{"compound": "perovskite BaTiO3 with 1 Bi for Ba and 1 Na for Ba in 8 formula units", "system": "lowest arrangement found, stress-free, space group Cm, pseudocubic axes a ≤ b ≤ c", "method": "PBEsol on r2SCAN+rVV10 geometries", "remark": "this method missed its lab check; functionals give different space groups", "optical dielectric constant ε_opt (E ∥ a)": 6.21, "relative permittivity at optical frequencies for E ∥ b": 6.21, "c-axis electronic dielectric constant": 5.45}
{"compound": "pre-reaction complex of the gas-phase ligand exchange Si(OCH3)4 + AlCl3 → SiCl(OCH3)3 + Al(CH3O)Cl2", "system": "multiplicity = 1", "method": "PW6B95-D3(BJ)//ωB97X-D3(BJ)", "remark": "not checked against measurements", "ΔH(298 K) relative to separated reactants [kJ/mol]": -137.5}
{"compound": "amorphous ternary oxide containing indium and zinc in a mole ratio of 1 to 2", "system": "O atom (bonded to 2 In and 2 Zn; 3.85 Å from the defect) at interstitial H (charge -1; as H on metal; nearest metals Zn at 1.7 Å, Zn at 1.8 Å, In at 2.9 Å, Zn at 3.0 Å and Zn at 3.2 Å)", "method": "r²SCAN", "remark": "such values missed their lab check; a learned potential made the glass; usually not the lowest form at this charge", "C_Q(¹⁷O) [MHz]": 1.43, "electric-field-gradient (EFG) asymmetry η": 0.57}
{"compound": "shorted Hf0.5Zr0.5O2-based FeCAP (Pca21 phase, (001) orientation) with CoSi2(001) electrodes terminated by silicon", "system": "8 cation planes thick, ordered alloy, fluorite-type CoSi2 strained to fit the film, abrupt single-domain model, polarization counted from cubic fluorite, with 1/2 H added for each outermost cation at its top interface, polarized toward the top interface", "method": "r2SCAN+rVV10", "remark": "not checked against measurements; the electrode is strained by up to 5.1%; includes any change in the interface's reconstruction", "energy change from the stoichiometric interface, relative to H2 at 0 K, uncorrected [eV per H added]": 0.38}
{"compound": "6-cation-layer rutile (P42/mnm) TiO2(110) slab in vacuum", "system": "bare 2×1 supercell of 38 Å² with 1 Al substituting for Ti and 1 interstitial H, dopants at mid-film", "method": "r2SCAN+rVV10", "remark": "not checked against measurements", "dopant-induced mean bond-vector change of cation layer 1 (counted from each surface and averaged over both faces) [Å]": 0.01, "dopant-induced mean bond-vector change of cation layer 2 (counted from each surface and averaged over both faces) [Å]": 0.03, "dopant-induced mean bond-vector change of cation layer 3 (counted from each surface and averaged over both faces) [Å]": 0.13}
{"compound": "an N vacancy near the interface of SiO2 on the polar faces of Al0.25Ga0.75N", "system": "5.8 Å into the Al0.25Ga0.75N from interface 2, the N face, (000-1), of Al0.25Ga0.75N against SiO2, at a site bonded to 2 Al + 2 Ga", "method": "TASK", "remark": "one site in one model; includes a wider rearrangement of the stack; the same calculation in HSE06 missed its lab check", "spacing of the (q/q−1) and (q+1/q) charge transition levels, U_eff = ε(q/q−1) − ε(q+1/q), at q = +1 [eV]": 2.74, "spacing of the (q/q−1) and (q+1/q) charge transition levels, U_eff = ε(q/q−1) − ε(q+1/q), at q = 0 [eV]": 0.21}
{"compound": "dissociation of adsorbed CH3CH2OH into CH3CHOH* and H* on Ru(0001) bearing 1.3 1,5-cyclooctadiene per nm²", "system": "1.59 nm² cell, cod: 1,5-cyclooctadiene", "method": "r2SCAN+rVV10//rev-vdW-DF2", "remark": "the same calculation in rev-vdW-DF2 missed its lab check on clean surfaces' barriers; it binds differently on the clean surface; the clean surface's cell may differ in width", "ΔEa,app (covered − clean), with gas-phase reference states [eV]": 0.35}
{"compound": "hafnium oxide (HfO2)", "space_group": "Pca2_1", "system": "lanthanum replacing hafnium (La_Hf), net spin moment: 2 μB for charge +1, 1 μB for charge 0, metastable defect configuration for charge 0", "method": "DD-r2SCAN", "remark": "the same atoms are lower as another defect", "ΔQ (+1/0) [amu^½ Å]": 3.19, "largest shift in atomic position between the relaxed +1 and 0 charge states [Å]": 0.21}
{"compound": "Cl diffusion along the Σ5 (001) twist grain boundary in bcc Mo", "method": "r²SCAN", "remark": "this method missed its lab check", "segregation energy referenced to the solute's lowest-energy site in bulk Mo (negative values favor segregation) [eV]": -2.17}
{"compound": "monoclinic HfO2(001) on amorphous SiO2", "system": "O atom (bonded to 3 Si at 1.73 to 1.89 Å; 5.3 Å from the defect's centre; 2.9 Å into the amorphous SiO2 from the interface) at an O vacancy (charge +2; 3.4 Å into the amorphous SiO2 from the interface) in a stack", "method": "HSE06", "remark": "one small model of the interface; atoms move off their sites", "ground-state O partial charge from intrinsic atomic orbitals [e]": -0.84}
{"compound": "a single In adatom on bare NiSi(010), in the setting Pnma, whose b is the shortest axis", "method": "transition-state theory on rev-vdW-DF2 with r2SCAN+rVV10's prefactor", "remark": "the same calculation in r2SCAN+rVV10 missed its lab check on barriers; probably depends on the cell's size; the thin slab distorts; the surface is metastable, as it has a lower form", "site-to-site jump frequency per path along the easiest direction at 25 °C [s⁻¹]": 120000, "site-to-site jump frequency per path along the easiest direction at 100 °C [s⁻¹]": 3.5e+06, "site-to-site jump frequency per path along the easiest direction at 250 °C [s⁻¹]": 1.6e+08, "site-to-site jump frequency per path along the easiest direction at 400 °C [s⁻¹]": 1.3e+09}
{"compound": "amorphous SiO2 of low density", "system": "one NO molecule, at one cell's bottleneck, centred 3.44 Å from the nearest atom of the undisturbed glass, closest contact O to O 3.07 Å, at the transition state", "method": "r2SCAN+rVV10", "remark": "the glass is a bond-switching model; the search can miss sites where the gas takes an electron or reacts; what the saddle joins is unconfirmed; the top is approximate, as no saddle converged", "guest harm. vib. freq. (highest, glass fixed) [cm-1]": 1990, "2nd highest guest harmonic frequency in the frozen-host approximation [cm-1]": 70, "3rd highest harmonic eigenfrequency of the guest with the glass immobilised [cm-1]": 50, "4th highest harmonic vibrational wavenumber of the guest in the rigid glass [cm-1]": 40}
{"compound": "ditantalum nitride (Ta2N)", "space_group": "P-31m", "system": "sulfur diffusing interstitially, resting configuration: S substituting for N, displaced N atom pushed off its site, maximum-diffusivity direction within the (001) plane, P_H2S = P_H2 = 1 bar, dilute solution assumed, no compound formed", "method": "r2SCAN + harmonic transition-state theory", "remark": "not checked against measurements; the lowest interstitial has a host atom off its site, which may take a high barrier to reach; in the undisturbed crystal it would dissolve less, bind to vacancies more strongly and perhaps move faster; one saddle of the network is mostly a move of host atoms, with an assumed prefactor; reaching this path from the most stable site may cost more", "log10 permeability in atoms/(m·s) at 100 °C": -43.8, "log10 permeability in atoms/(m·s) at 400 °C": -15.7, "log10 permeability in atoms/(m·s) at 800 °C": -2.5}
{"compound": "amorphous phase of GeSe", "system": "reaction Ge-Se + HF → Ge-F + H-Se of one molecule with one Ge-Se bond, at a typical bond of length 2.4 Å, where the Ge under attack has 2 Se and 2 Ge neighbors and the departing Se has 2 Ge, at 96° to the bond", "method": "r2SCAN+rVV10", "remark": "a learned potential made the glass", "calculated E_LUMO − E_HOMO at Γ for the starting cell without the molecule [eV]": 0.94, "calculated reactant-state energy gap of the cell at the Gamma point (molecule alongside) [eV]": 0.93}
{"compound": "reaction H2* + Br* → HBr* + H* on Al-terminated D023-ZrAl3(110)", "method": "harmonic transition-state theory on optB88-vdW//rev-vdW-DF2", "remark": "the same calculation in rev-vdW-DF2 missed its lab check on barriers; the saddle has no imaginary mode on a rigid slab", "200 °C forward rate constant per site at unit coverages, log10(k/s⁻¹)": -6.4, "300 °C forward rate constant per site at unit coverages, log10(k/s⁻¹)": -3.6, "400 °C forward rate constant per site at unit coverages, log10(k/s⁻¹)": -1.6, "lg(k_rev/s⁻¹) at 300 °C, site-normalised, unit coverages": 11.2}
{"compound": "unpassivated Cu(100) surface", "system": "reaction SiH2Cl2 → SiH2Cl* + Cl* (dissociative adsorption), 1.01 nm² slab cell", "method": "r2SCAN+rVV10", "remark": "not checked against measurements", "adsorption energy prior to reaction, negative for binding [eV]": -1.02, "energy change on going from the separated reactants to the product [eV]": -1.67, "best-site reaction energy, separated reactants to product (best of the sites found) [eV]": -1.90}
{"compound": "beta-Ga2O3", "space_group": "C2/m", "system": "Al on Ga's site next to Li on Ga's site, charge 0, spin 1, on the Ga site with 4 O at a mean 1.84 Å and the Ga site with 6 O at a mean 2.00 Å, about C1 symmetry, nucleus: O with 1 Ga at 1.90 Å, 1 Al at 1.94 Å and 1 Li at 1.98 Å, 3.06 Å from the atom with the most spin", "method": "r2SCAN on HSE06 geometries", "remark": "in a test radical the isotropic part was over 25% off the all-electron value", "isotropic ¹⁷O HFCC [MHz]": -49.3, "¹⁷O anisotropic HFCC A_aniso (A∥ = A_iso + 2A_aniso) [MHz]": -56.8}
{"compound": "a free-standing (101) film of 6 cation layers cut from rutile (P42/mnm) GeO2", "system": "2×1 cell, with 1 × (O replaced by 2 Cl) on each face per 46 Å² cell", "method": "one-shot HSE06 on r2SCAN+rVV10 orbitals and geometries", "remark": "not checked against measurements", "E_surf (mean of both faces, relative to the crystal and free HCl and H2O at 0 K) [J/m²]": 1.17, "energy relative to bulk rutile (P42/mnm) and free HCl and H2O at 0 K [meV per cation]": 282.3, "total-energy change per oxygen atom of the bare film replaced by 2 Cl, with uptake of HCl and release of H2O (exothermic if negative) [eV]": -1.244, "ionization energy shift with respect to the bare film (referenced to the bulk band edge, average of both faces) [eV]": 0.55}
{"compound": "HZO (HfZrO4)", "space_group": "Pc", "system": "titanium–hydrogen defect pair (Ti_Hf–H_i), polar orthorhombic phase, Hf and Zr in alternate (001) planes, charge -2, spin 1/2, about C1 symmetry, nucleus: Ti with 7 O at 2.05 to 2.51 Å, part of the defect and with the most spin", "method": "r2SCAN on HSE06 geometries", "remark": "transition-metal guests' couplings missed their lab check; the orbital term is left out, and may be large; in a test radical the isotropic part was over 25% off the all-electron value", "A_dip(⁴⁷Ti) (A∥ = A_iso + 2A_dip) [MHz]": 16.1}
{"compound": "Al4Sb3As", "space_group": "P-43m", "system": "carbon at an interstitial site (C_i), atomically ordered alloy", "method": "G0W0 from r2SCAN + r2SCAN+rVV10 relaxation energies", "remark": "a lower state may be missing; spin-orbit coupling matters here, and is left out; not converged with the cell's size; not checked against measurements", "E(+/0) - E_VBM [eV]": 0.37}
{"compound": "O on the N site of a two-Si-coordinated N dangling bond near the interface of Si3N4 on the polar surfaces of GaN", "system": "interface 2, GaN (000-1) (N face)/amorphous Si3N4, d = 2.5 Å into the Si3N4", "method": "HSE06", "remark": "one site in one model; the glass itself may hold the carrier; its depth differs with its charge; this method missed its lab check", "ε(+1/0) − E_VBM, GaN [eV]": 0.80}
{"compound": "tungsten carbide (WC)", "space_group": "P-6m2", "system": "chromium diffusing by the vacancy mechanism, W-site substitutional–vacancy pair, vacancy also on the W site", "method": "r²SCAN", "remark": "not checked against measurements", "solute–vacancy binding energy (positive = attractive) [eV]": 0.07}
{"compound": "isolated In adatom on Al(111) at an A step (square microfacet)", "method": "transition-state theory on RPBE with r2SCAN+rVV10's prefactor", "remark": "the same calculation in r2SCAN+rVV10 missed its lab check on barriers; only a scale, as the barrier is under 3 kT", "ledge-diffusion hop rate per path along the step bottom at 400 °C [s⁻¹]": 1.2e+11}
{"compound": "tantalum (Ta)", "space_group": "Im-3m", "system": "Nb randomly substituted for Ta, concentration of 12.0 per 100 host sites, no thermal vibrations, isotropic average", "method": "r2SCAN + Kubo-Greenwood on PBEsol geometries", "remark": "spin-orbit coupling, which is left out, would probably raise it", "ρ_res [μΩ·cm]": 1.8, "specific residual resistivity of the defects ρ0/c [μΩ cm per % of sites]": 0.15}